First-principles data

When the wet-etch step in which aqueous OH⁻ cleaves the SiC or SiCO model cluster SiF3-CH2CH2SiH3 at the Si-C bond (microsolvated by 3 extra waters, 1 mol/L etchant, associative route) is calculated with ωB97M-V/C-PCM//B3LYP-D4 (remark: this method missed its lab check), the Gibbs free energy barrier at 25 °C (largest rise from the reactants or any preceding minimum) is 139.5 kJ mol⁻¹ and the log10(k_Eyring/s⁻¹) per bond at 25 °C with 1 mol/L etchant is -11.6.
We ran LAK with a full core hole on r²SCAN geometries on an O atom (neighbours Ga at 1.81 Å (which has 4 O), Ga at 1.85 Å (4 O), Zn at 2.00 Å (4 O)) in a-GaZnO (Ga:Zn = 2:1) (defect-free, melt-quenched sample 7, broadened by 1 eV, energy scale aligned to the experimental peak of ZnO) (remark: such values missed their lab check; a learned potential made the glass) and found that its O K-edge absorption threshold (taken at a cross-section of 0.25 Mb) is 532.49 eV, its O K-edge XAS centroid (528–548 eV) is 538.69 eV, its 1st peak energy in O K-XANES (of 3 peaks) is 534.9 eV, its O K-edge photoabsorption peak location (no. 2 of 3) is 540.3 eV and its O K-edge XAS peak energy E_peak (3rd of 3) is 545.7 eV.
When the post-reactive complex in the gas-phase reaction of RuO(OH)2F2 with H2O to give RuO(OH)3F and HF (spin-zero state) is calculated with r²SCAN-D4//ωB97X-D3(BJ) (remark: not checked against measurements), the ΔH(298 K) relative to separated reactants is -54.2 kJ mol⁻¹.
When the bimolecular gas-phase exchange Sn(CH3)2Cl2 + Al(CH3)3 → Sn(CH3)3Cl + Al(CH3)2Cl is calculated with CCSD(T)//ωB97X-D3(BJ) (remark: not checked against measurements), the heat of reaction ΔH at 298 K is -66.5 kJ mol⁻¹.
We ran BEEF-vdW on rev-vdW-DF2 geometries on an ordered monolayer of the thiol C11H24OS (R-SH → RS* + ½ H2, R = 11-hydroxyundecyl) on clean iridium (111) surface (1-molecule cell, 5.24 molecules/nm²) (remark: not checked against measurements) and found that its work function of the unfunctionalized surface is 5.72 eV.
When the mean spectrum of 8 random O atoms in a-InGaO (In:Ga = 1:2) (defect-free, melt-quenched sample 6, broadened by 1 eV, energy scale aligned to the experimental peak of ZnO) is calculated with r²SCAN with half a core hole (remark: such values missed their lab check; a learned potential made the glass), the O K-edge absorption threshold (taken at a cross-section of 0.25 Mb) is 532.50 eV, the O K-edge XAS centroid (528–548 eV) is 539.18 eV, the 1st peak energy in O K-XANES (of 2 peaks) is 535.0 eV and the O K-edge photoabsorption peak location (no. 2 of 2) is 538.3 eV.
We ran RPBE at r²SCAN's lattice on Al on In's site next to W on In's site in bixbyite In2O3 (Ia-3) (charge +3, C1 symmetry, local vibrational mode: the only one found about its light atoms, mainly a stretch of O-Al) (remark: its lab check passed, but had no case like this) and found that its ω_harm is 664 cm⁻¹.
When the reaction Ni(acac)2(g) + SiCl4(g) + 5 H2(g) → NiSi(s) + 2 CH2CHCHCCH2(g) + 4 HCl(g) + 4 H2O(g) (acac: acetylacetonate) is calculated with RPBE//rev-vdW-DF2 (remark: this method missed its lab check, putting depositions too far uphill), the E_elec(products) − E_elec(reactants) is 4.05 eV, the reaction free energy at 200 °C with each gas at 1 bar is 1.32 eV, the reaction free energy at 300 °C with each gas at 1 bar is 0.70 eV and the reaction free energy at 400 °C with each gas at 1 bar is 0.10 eV.